Calculated properties

Formula & System & Functional & Remark & Result \\
\hline
Zn_In-substituted γ-InSe (R3m) at an Zn fraction of 3.12% on the In site, 5.3×10²⁰ cm⁻³ & 3D bulk layered phase, charge-neutral ordered dopants, site bonded to 3 Se and 1 In, lower half of its layer along z, undoped r2SCAN+rVV10 cell, 3m dopant site, no spin-orbit & LAK on r2SCAN+rVV10 geometries & not checked against measurements; another form is close in energy, and other methods may prefer it & dopant scattering strength for holes 0.36 eV from the band edge at scattering vector 0.52 Å⁻¹, as rms matrix element times cell volume 160 eV Å³ \\
ZnSe (F-43m) with Li on 6.25% of the Zn sites (1.4×10²¹ cm⁻³) & periodic array of neutral dopants, at the undoped r2SCAN lattice, no spin-orbit coupling & DFT-r2SCAN & not checked against measurements & dopant scattering strength for holes 0.21 eV from the band edge at scattering vector 0.78 Å⁻¹, as rms matrix element times cell volume 29 eV Å³ \\
γ-InSe (R3m) with As on 6.25% of the Se sites (1.1×10²¹ cm⁻³) & bulk layered crystal, periodic array of neutral dopants, site beside 3 In (in its layer's lower half, along z), at the undoped r2SCAN+rVV10 lattice, site symmetry 3m, no spin-orbit coupling & HSE06 on r2SCAN+rVV10 geometries & not checked against measurements; another form is close in energy, and other methods may prefer it & dopant scattering strength for holes 0.61 eV from the band edge at scattering vector 0.37 Å⁻¹, as rms matrix element times cell volume 240 eV Å³ \\
InAs (F-43m) with Hg on 3.12% of the In sites (5.6×10²⁰ cm⁻³) & periodic array of neutral dopants, at the undoped r2SCAN+rVV10 lattice, no spin-orbit coupling & HSE06 on r2SCAN geometries & not checked against measurements & dopant scattering strength for holes 0.24 eV from the band edge at scattering vector 0.52 Å⁻¹, as rms matrix element times cell volume 79 eV Å³ \\
HfS2 (P-3m1) with N on 2.08% of the S sites (6.2×10²⁰ cm⁻³) & bulk layered crystal, periodic array of neutral dopants, at the undoped r2SCAN+rVV10 lattice, no spin-orbit coupling & r2SCAN on r2SCAN+rVV10 geometries & not checked against measurements & dopant scattering strength for holes 0.04 eV from the band edge at scattering vector 0.58 Å⁻¹, as rms matrix element times cell volume 29 eV Å³ \\
Cd_In-substituted γ-InSe (R3m) at an Cd fraction of 3.12% on the In site, 5.3×10²⁰ cm⁻³ & 3D bulk layered phase, charge-neutral ordered dopants, site bonded to 3 Se and 1 In, lower half of its layer along z, undoped r2SCAN+rVV10 cell, 3m dopant site, no spin-orbit & TASK on r2SCAN+rVV10 geometries & not checked against measurements; another form is close in energy, and other methods may prefer it & dopant scattering strength for holes 0.36 eV from the band edge at scattering vector 0.52 Å⁻¹, as rms matrix element times cell volume 130 eV Å³ \\
2H-MoS2 (P63/mmc) with 12.5% of the Mo atoms replaced by Ti (2.3×10²¹ cm⁻³) & non-SOC calculation, bulk layered phase, ordered array of charge-neutral dopants, undoped lattice constants from r2SCAN+rVV10 & LAK on r2SCAN+rVV10 geometries & not checked against measurements & dopant scattering strength for holes 0.90 eV from the band edge at scattering vector 1.14 Å⁻¹, as rms matrix element times cell volume 87 eV Å³ \\
GaAlAs2 (P-4m2) with Zn on 6.25% of the Ga sites (6.8×10²⁰ cm⁻³) & ordered alloy, periodic array of neutral dopants, at the undoped r2SCAN lattice, no spin-orbit coupling & TASK on r2SCAN geometries & not checked against measurements & dopant scattering strength for holes 0.21 eV from the band edge at scattering vector 0.55 Å⁻¹, as rms matrix element times cell volume 9 eV Å³ \\